Simulation summary

CoPt2Zr (P4/mmm), neutral V(Co), 32-atom host supercell
functional: r2SCAN meta-GGA
average outward displacement of the defect's nearest neighbors: 0.001 Å
greatest distance moved by any host atom: 0.065 Å

RuTa11 (C2/m), neutral V(Ta) (site 4 of 5), 24-atom host supercell
functional: r2SCAN meta-GGA
average outward displacement of the defect's nearest neighbors: -0.106 Å
greatest distance moved by any host atom: 0.116 Å

Ga2In5P3Sb4 (Cm), neutral V(P) (site 2 of 3), 42-atom host supercell
functional: r2SCAN meta-GGA
average outward displacement of the defect's nearest neighbors: -0.025 Å
greatest distance moved by any host atom: 0.855 Å

FeNb14W (P4/mmm), neutral V(Nb) (site 5 of 5), 32-atom host supercell
functional: r2SCAN meta-GGA
remark: doubtful: the result may have an error that comes from the set-up or the analysis
average outward displacement of the defect's nearest neighbors: -0.043 Å

Ca2CoGe4Ru3 (P-4m2), neutral Co(Ru) (site 2 of 3), 30-atom host supercell
functional: r2SCAN meta-GGA
average outward displacement of the defect's nearest neighbors: -0.061 Å
greatest distance moved by any host atom: 0.061 Å

Cd3O7Zn4 (Cm), neutral Cd(Zn) (site 1 of 4), 28-atom host supercell
functional: HSE06 hybrid DFT
average outward displacement of the defect's nearest neighbors: 0.171 Å
greatest distance moved by any host atom: 0.218 Å

Ag2Au5 (P-1), neutral V(Au) (next to 3 Ag and 9 Au), 28-atom host supercell
functional: r2SCAN meta-GGA
average outward displacement of the defect's nearest neighbors: -0.044 Å
greatest distance moved by any host atom: 0.094 Å

LaRh2ZnSi (P4/nmm), neutral Si vacancy, 30-atom cell
functional: r2SCAN meta-GGA
average outward displacement of the defect's nearest neighbors: -0.342 Å
greatest distance moved by any host atom: 1.407 Å

K2LiSb (Cmcm), neutral V(Sb), 32-atom host supercell
functional: r2SCAN meta-GGA
average outward displacement of the defect's nearest neighbors: 0.069 Å
greatest distance moved by any host atom: 0.145 Å

Hf10PtSb5 (C2), neutral V(Sb) (next to 10 Hf), 32-atom host supercell
functional: r2SCAN meta-GGA
average outward displacement of the defect's nearest neighbors: -0.101 Å
greatest distance moved by any host atom: 0.359 Å

CaNb3O8 (Cm), neutral V(Nb) (site 2 of 3), 36-atom host supercell
functional: DFT (PBEsol)
average outward displacement of the defect's nearest neighbors: 0.262 Å
greatest distance moved by any host atom: 0.824 Å

GaTi2Zn (P4/mmm), neutral Ga(Zn), 32-atom host supercell
functional: r2SCAN meta-GGA
average outward displacement of the defect's nearest neighbors: 0.007 Å
greatest distance moved by any host atom: 0.028 Å

FeLa2MgO6 (R-3), neutral V(Fe), 40-atom host supercell
functional: r2SCAN meta-GGA
average outward displacement of the defect's nearest neighbors: 0.159 Å
greatest distance moved by any host atom: 0.448 Å

Te8Ti3V (R-3m), neutral v(Ti), 24-atom host supercell
functional: r2SCAN+D3(BJ)
average outward displacement of the defect's nearest neighbors: -0.030 Å
greatest distance moved by any host atom: 0.988 Å

AlFeMnW (F-43m), neutral Mn(W), 32-atom host supercell
functional: r2SCAN meta-GGA
remark: doubtful: the run may have ended in a false, metastable or unconverged electronic or spin state
average outward displacement of the defect's nearest neighbors: 0.014 Å
greatest distance moved by any host atom: 0.056 Å

CdMgTe4Zn2 (Pm), neutral V(Zn) (site 1 of 2), 32-atom host supercell
functional: r2SCAN meta-GGA
average outward displacement of the defect's nearest neighbors: -0.067 Å
greatest distance moved by any host atom: 0.302 Å